First-principles data

At the r2SCAN+rVV10 on rescaled r2SCAN geometries level, N bound to the Si vacancy in NiSi2 [Fm-3m] (N with 3 Si and 1 Ni neighbors, incl. Si vacancy formation, μ_N from NH3 with H2 as product, μ_Si from pure Si) (remark: not checked against measurements) shows a solution energy E_sol excluding zero-point energy of 2.56 eV and an energy of dissolution (r2SCAN ZPVE included) of 2.16 eV.

At the RPBE//rev-vdW-DF2 level, Co(iPr-amd)2 adsorbed on Si-terminated CoSi2(111) precovered with 6.1 Co per nm² (1.49 nm² cell, iPr-amd: N,N'-diisopropylacetamidinate) (remark: the same calculation in rev-vdW-DF2 missed its lab check on clean surfaces; the program warned about an electronic state; may be bound too weakly, as this method favours another spin; it binds differently on the clean surface) shows a coverage-induced change in adsorption energy from the clean surface (positive if weaker) of -0.69 eV.

According to HSE06-D3(BJ)//r2SCAN+rVV10, the etch step (*N)2(*NH)SiH + HF(g) → (*N)2(*NH)SiF + H2(g) (HF replacing H) on (0001) face of beta-Si3N4 carrying 6.0 NH2 and 6.0 NH groups per square nanometer (cell area 1.50 nm²) (remark: not checked against measurements) has an adsorption energy ΔE_ads of the unreacted species (more negative = more strongly bound) of -0.73 eV.

At the rev-vdW-DF2 level, CH3I* on ScSi(010) (Sc/Si termination, cell with c < a < b) shows a shortest I-Sc distance (adsorbate I, surface Sc) of 3.07 Å, a length of the C–H bond in the adsorbed state of 1.09 Å and a length of the C–I bond in the adsorbed state of 2.26 Å.